r2SCAN+rVV10 gives a perovskite SrHfO3 supercell of 8 formula units with 1 Hf replaced by Mg and 1 O removed (most stable configuration found, fully relaxed cell, P1 symmetry) (remark: not checked against measurements) an effective coordination number (ECoN) of Hf of 5.8, a max. Hf displacement from ideal site of 0.17 Å, a mean magnesium–ligand distance of 2.027 Å, a minimum bond length around Mg of 1.952 Å, an effective coordination number (ECoN) of Mg of 4.9 and a max. Mg displacement from ideal site of 0.12 Å.